Simulation summary

compound & space group & functional & mean imaginary part of the interband dielectric function from 800 to 2500 nm \\
\hline
Tb$_{2}$B$_{2}$C$_{3}$ & Cmmm, no. 65 & DFT-r2SCAN & 20 \\